| compound | space group | case | theory | remark | result | measured |
|---|---|---|---|---|---|---|
| (10-10) hexagonal Nb2 Ni3 Si1 surface | P63/mmc | 12.5 Å thick film | DFT-PBEsol | - | specific surface energy 2.7 J m-2 | - |
| cubic Ag1 Zn2 Zr1 | Fm-3m | - | DFT-PBEsol | without LO-TO splitting | highest Γ-point phonon frequency 214 1/cm | - |
| GdRu2B2 | Fddd | (010) surface, 6.7 Å film | PBEsol+SOC | - | net magnetization 1.4 μ_B/atom | - |
| ZrTaCoSi2 | I-4m2 | Pt substituting for Co, 1 in 5 | DFT-PBEsol | - | a 3.796 Å; unit-cell parameter c 10.92 Å; doped-site bond distance d_avg, averaged over the 8 nearest neighbours 2.667 Å; per-atom volume change ΔV/V0 1.378 % | - |
| ZrZn3 | Pm-3m | neutral Zn vacancy, 32-atom cell | TM | - | N(E) within ~0.4 eV of EF 0.605 states/eV per atom | - |
| (110) tetragonal Fe2 Pd1 Pt1 surface | P4/mmm | 3.8 Å thick film | PET-OMat-S (machine-learned potential) | - | specific surface energy 2.0 J m-2 | - |
| L12 NbRu3 | Pm-3m | Rh substituting for Nb, 1 in 8 | HISS | - | N(E) within ~0.4 eV of EF 0.780 states/eV per atom | - |
| monoclinic Al5 Cu3 Ir2 | C2/m | - | DFT-PBEsol | - | heat of formation -0.5 eV per atom | - |
| Ti3Ta2C4 | C2/m | (001) surface, 19.6 Å film | DFT-r2SCAN | - | work function Φ 3.8 eV | - |
| rhombohedral O4 V2 Zn1 | R3m | neutral vanadium vacancy (Vac(V)) (4-fold site), simulation box of 28 atoms | DFT-r2SCAN | - | average displacement of first-nearest-neighbor atoms away from the defect site 0.214 Å; greatest distance moved by any host atom 0.251 Å | - |
| (110) monoclinic Au2 Rh1 Sr8 surface | C2/m | 7.6 Å thick film | r2SCAN+SOC | - | work function Φ 2.6 eV | - |
| Mg14YMn | P-6m2 | Pb substituting for Mg (next to 12 Mg), 1 in 42 | MVS | - | N(E) within ~0.4 eV of EF 0.428 states/eV per atom; spin polarization ratio near the Fermi energy -10.53 %; net spin magnetic moment per cell 14.45 μB; max. atomic spin moment ms 4.265 μB | - |
| In3AlP4 | R-3m | (11-20) surface, 5.7 Å film | r2SCAN+D4 | - | N(E) within ~0.2 eV of EF 0.487 states/eV per atom | - |
| monoclinic Ag1 Au2 Cu1 Ga4 O8 | C2/m | - | DFT-HSE06 | - | mixing enthalpy with respect to R-3m AgAu3Ga4O8 and R-3m Cu3AgGa4O8 0.258 meV per atom | - |
| orthorhombic B6 Ca1 W2 | Immm | B-site C (CB) (8-fold site), on 1 of 18 sublattice sites | r2SCAN+SOC | - | N(E) within ~0.4 eV of EF 0.220 states/eV per atom | - |
| rutile vanadium dioxide | - | - | DFT-PBEsol | - | net magnetization 0.3 μ_B/atom | - |
| two-layer pseudowollastonite (CaSiO3) | C2/c | - | DFT (LDA) | doubtful: it includes the strain energy of another functional's geometry | heat of formation -3.5 eV per atom | formation enthalpy -377.4 kcal/mol, or -3.273 eV/atom (α (pseudowollastonite), 298 K) |
| triclinic Ge6 S1 Se4 Te1 | P1 | neutral interstitial Cu atom (Cu(i)), vs. pure elements, 24 atoms/cell | DFT-PBEsol | - | formation enthalpy 1.3 eV | - |
| TlIO4 | I41/a | - | PET-MAD-S 1.6 (machine-learned potential) | - | volume 18 Å³ per atom | - |
| Y-124 (Y-124) | - | Cu-site Li (LiCu) (site 1 of 2), doped with 25% lithium | HSE12s | - | N(E) within ~0.4 eV of EF 0.099 states/eV per atom | - |
| W3VS7Te | P3m1 | neutral W vacancy (site 3 of 3), 36-atom cell | PBEsol+DMFT | - | maximum long-time d-shell magnetic moment in the paramagnetic phase 0.687 μB; largest instantaneous d-electron local moment 1.927 μB | - |
| tetragonal Co1 Pt2 W1 | I4/mmm | W-site Hf (HfW), on 1 of 9 sublattice sites | DFT-PBEsol | - | N(E) within ~0.4 eV of EF 0.969 states/eV per atom; spin polarization ratio near the Fermi energy -27.73 %; net spin magnetic moment per cell 5.918 μB; max. atomic spin moment ms 1.054 μB | - |
| hexagonal Ag5 Au1 | P-62m | Ag-site Pd (PdAg) (next to 9 Ag and 3 Au), on 1 of 30 sublattice sites | DFT-HSE06 | doubtful | ΔE_sub -0.5 eV | - |
| (10-10) hexagonal Hf6 Ti2 Zr1 surface | P6/mmm | 8.4 Å thick film | DFT-r2SCAN | - | N(E) within ~0.2 eV of EF 0.934 states/eV per atom | - |
| (100) tetragonal Au1 Bi2 Sr1 surface | P4/nmm | 7.1 Å thick film | DFT-PBEsol | - | work function Φ 3.5 eV | - |
| trigonal Co1 H6 K2 Mg1 | P-3 | - | DFT-r2SCAN | - | a 5.765 Å; unit-cell parameter c 4.819 Å | - |
| hexagonal C2 Si1 V3 | P63/mmc | - | DFT-PBEsol | - | N(E) within ~0.4 eV of EF 0.677 states/eV per atom | - |
| monoclinic Ba1 O8 Ru2 | C2/m | - | DFT-r2SCAN | - | a 10.79 Å; lattice constant b 5.321 Å; unit-cell parameter c 6.746 Å; crystal density 4.309 g/cc; average nearest-neighbor distance 1.816 Å; lattice parameter β (conventional cell) 111.6 ° | - |
| monoclinic Hf2 S3 Te1 | C2/m | freestanding sheet, 4-layer | HSE06+D3 | - | ionization potential (IP) 5.4 eV | - |
| cubic Al16 Rh7 Ti6 | Fm-3m | neutral interstitial Mg atom (Mg(i)), vs. pure elements, 29 atoms/cell | DFT-HSE06 | doubtful: it includes the strain energy of another functional's geometry | formation enthalpy 0.3 eV | - |
| orthorhombic In1 Pd2 Sb1 Ti2 | Fdd2 | neutral Ti self-interstitial (Ti(i)), vs. pure elements, 24 atoms/cell | DFT-r2SCAN | - | formation enthalpy 0.4 eV | - |
| monoclinic Hf6 N7 Zr1 | C2/m | neutral Zr antisite on the Hf site (ZrHf) (site 3 of 3), simulation box of 42 atoms | DFT-PBEsol | doubtful: it relaxed to a cell whose proportions differ from the given one's by over 8% | N(E) within ~0.4 eV of EF 0.307 states/eV per atom | - |